DFT results

[r2SCAN+rVV10] tetragonal Al8Si in #139, (101) surface plane, 7.2 Å thin film (remark: doubtful): density of states N(E) averaged over approximately EF ± 0.2 eV = 0.464 states/eV per atom
[r2SCAN meta-GGA] orthorhombic NiNbTa in #69, (110) surface plane, 6.3 Å thin film: density of states N(E) averaged over approximately EF ± 0.2 eV = 1.077 states/eV per atom
[DFT-LDA] rhombohedral In5P4As in #166, (11-20) surface plane, 5.8 Å thin film: density of states N(E) averaged over approximately EF ± 0.2 eV = 0.716 states/eV per atom
[HSEsol] ScTiIr, (001) film, about 8 Å thick (on the ordered crystal's own axes): density of states N(E) averaged over approximately EF ± 0.2 eV = 0.643 states/eV per atom
[HSE06 hybrid DFT] hexagonal Hf2CSe in #194, (11-20) surface plane, 8.5 Å thin film: density of states N(E) averaged over approximately EF ± 0.2 eV = 0.415 states/eV per atom
[r2SCAN meta-GGA] tetragonal Ni3Pd2PtFe4 in #99, (110) surface plane, 5.5 Å thin film: density of states N(E) averaged over approximately EF ± 0.2 eV = 0.715 states/eV per atom, spin polarization near the Fermi level = -50.30 %, largest on-site spin moment = 3.370 Bohr magnetons
[DFT (PBEsol)] Fe10Si, (100) film, about 10 Å thick, with Ru for the outermost Fe: density of states N(E) averaged over approximately EF ± 0.2 eV = 1.058 states/eV per atom, spin polarization near the Fermi level = -2.36 %, largest on-site spin moment = 2.688 Bohr magnetons
[DFT-LDA] tetragonal In2TaTi in #123, (110) surface plane, 8.3 Å thin film: density of states N(E) averaged over approximately EF ± 0.2 eV = 0.919 states/eV per atom
[r2SCAN+SOC] tetragonal CuPdSc2 in #123, (110) surface plane, 4.6 Å thin film: density of states N(E) averaged over approximately EF ± 0.2 eV = 0.826 states/eV per atom
[HISS] La2Rh2Pd in P4/mbm, (100) surface, 11.0 Å film: density of states N(E) averaged over approximately EF ± 0.2 eV = 0.349 states/eV per atom
[PBEsol+SOC] tetragonal Co3Mn in #139, (100) surface plane, 3.5 Å thin film: density of states N(E) averaged over approximately EF ± 0.2 eV = 1.208 states/eV per atom, largest on-site spin moment = 3.746 Bohr magnetons, magnitude of the largest atomic orbital magnetic moment = 0.092 Bohr magnetons
[DFT (PBEsol)] CuNiLa2O6, slab cut parallel to the (11-20) plane, thickness of about 11 Å, with substitution of the outermost O by N: density of states N(E) averaged over approximately EF ± 0.2 eV = 0.393 states/eV per atom, spin polarization near the Fermi level = -40.43 %, largest on-site spin moment = 0.788 Bohr magnetons
[DFT (PBEsol)] orthorhombic BiPd4As3 in #44, (010) surface plane, 18.0 Å thin film: density of states N(E) averaged over approximately EF ± 0.2 eV = 0.493 states/eV per atom
[r2SCAN+rVV10] cubic ZnCuAs in #216, (110) surface plane, 6.1 Å thin film: density of states N(E) averaged over approximately EF ± 0.2 eV = 0.216 states/eV per atom
[HISS] Ta6Mo5Co in Immm, (001) surface, 20.2 Å film: density of states N(E) averaged over approximately EF ± 0.2 eV = 0.466 states/eV per atom
[r2SCAN meta-GGA] monoclinic Ba4TeI4 in #12, (010) surface plane, 4.9 Å thin film: density of states N(E) averaged over approximately EF ± 0.2 eV = 0.507 states/eV per atom
[DFT (PBEsol)] SrAl, (11-20) film, about 9 Å thick, with In for the outermost Al: density of states N(E) averaged over approximately EF ± 0.2 eV = 1.088 states/eV per atom
[DFT-LDA] tetragonal Ga5Sc4Ca in #123, (101) surface plane, 9.9 Å thin film: density of states N(E) averaged over approximately EF ± 0.2 eV = 0.732 states/eV per atom
[DFT (PBEsol)] monoclinic Fe9Ge in #12, (010) surface plane, 7.9 Å thin film: density of states N(E) averaged over approximately EF ± 0.2 eV = 1.035 states/eV per atom, spin polarization near the Fermi level = -17.70 %, largest on-site spin moment = 2.544 Bohr magnetons
[r2SCAN+rVV10] tetragonal Ni2Co5Fe in #139, (100) surface plane, 5.2 Å thin film: density of states N(E) averaged over approximately EF ± 0.2 eV = 0.791 states/eV per atom, spin polarization near the Fermi level = -64.08 %, largest on-site spin moment = 3.195 Bohr magnetons
[HSE12] Zn3NiZr2, slab cut parallel to the (10-10) plane, approximately 9 Å thick, indexed in the ordered unit cell, with Li on the outermost Zn sites: density of states N(E) averaged over approximately EF ± 0.2 eV = 0.384 states/eV per atom, spin polarization near the Fermi level = 6.37 %, largest on-site spin moment = 0.809 Bohr magnetons
[r2SCAN+SOC] tetragonal AlCuNb in #107: density of states N(E) averaged over approximately EF ± 0.2 eV = 0.411 states/eV per atom, Fermi-surface average of vF = 4.997 10⁵ m/s
[DFT-LDA] LaNiGe in P63/mmc: density of states N(E) averaged over approximately EF ± 0.2 eV = 1.032 states/eV per atom
[DFT (PBEsol)] tetragonal GaZn2Sc3 in #123: density of states N(E) averaged over approximately EF ± 0.2 eV = 0.816 states/eV per atom, Hill shear modulus = 47.20 GPa, isotropic Young's modulus in the Voigt–Reuss–Hill (VRH) scheme = 119.5 GPa, C11 = 115.0 GPa, C12 = 67.67 GPa, C13 = 71.30 GPa
[HSEsol] CaYIr2Ga in Imm2, (010) surface, 8.6 Å film (remark: doubtful): density of states N(E) averaged over approximately EF ± 0.2 eV = 0.311 states/eV per atom
[r2SCAN meta-GGA] orthorhombic Sn2CuAu2Ni in #71, (001) surface plane, 12.7 Å thin film (remark: doubtful): density of states N(E) averaged over approximately EF ± 0.2 eV = 0.524 states/eV per atom
[DFT (PBEsol)] Ti3In2, (10-11) film, about 8 Å thick ({411} on the underlying cubic axes), with Cd for the outermost In: density of states N(E) averaged over approximately EF ± 0.2 eV = 1.294 states/eV per atom, spin polarization near the Fermi level = -8.39 %, largest on-site spin moment = 0.980 Bohr magnetons
[r2SCAN+SOC] tetragonal CuPd2Sc in #139, (100) surface plane, 4.0 Å thin film: density of states N(E) averaged over approximately EF ± 0.2 eV = 0.583 states/eV per atom
[BEEF-vdW] tetragonal Co3RhMn4 in #139, (100) surface plane, 4.0 Å thin film: density of states N(E) averaged over approximately EF ± 0.2 eV = 1.029 states/eV per atom, spin polarization near the Fermi level = -56.42 %, largest on-site spin moment = 3.906 Bohr magnetons
[DFT (PBEsol)] tetragonal Cu2NiMo in #99, (110) surface plane, 9.1 Å thin film: density of states N(E) averaged over approximately EF ± 0.2 eV = 0.812 states/eV per atom
[DFT (PBEsol)] hcp Au in P63/mmc: density of states N(E) averaged over approximately EF ± 0.2 eV = 0.303 states/eV per atom, Fermi-surface average of vF = 12.29 10⁵ m/s
[DFT (PBEsol)] hexagonal ZnAuLa2Si2 in #187, (11-20) surface plane, 6.4 Å thin film: density of states N(E) averaged over approximately EF ± 0.2 eV = 0.657 states/eV per atom